First-principles data

Crystal & System & Functional & Remark & Result \\
\hline
TiN(111) covered by 2/3 ML O + 1/3 ML OH, both on the N sites that continue the bulk lattice & Si atom (in SiH3; bonded to 3 H, and to O of the surface) of the adsorbed product of the step O-H* + SiH3(NiPr2) → O-SiH3* + HNiPr2, adsorbed at a surface density of 1.08 × 10¹⁴ per cm² & r2SCAN+rVV10 & an idealized termination; the product may have lower forms & Si–H bond length 1.48 Å; silicon–oxygen bond distance to the surface 1.68 Å; z − z(top heavy atom of the adsorbate-free surface) 1.7 Å \\
Si(100)-(2×1) with one OH and one H coadsorbed on each dimer in a non-alternating arrangement along the row & surface Si atom (bonded to H and 2 Si, and to C of the adsorbate; 1.4 Å below the adsorbate-free surface's top heavy atom) beside reacted HCHO (inserted into a surface Si-Si bond), adsorbed at a surface density of 0.85 × 10¹⁴ per cm² & r2SCAN+rVV10 & the surface is metastable, as it has a lower form; other products may be lower & Si–H bond length 1.50 Å; lower end of the Si–Si bond-length range 2.34 Å; maximum bond distance r$_{max}$(Si–Si) 2.36 Å; interatomic distance of the Si-C bond (substrate to adsorbate) 1.92 Å \\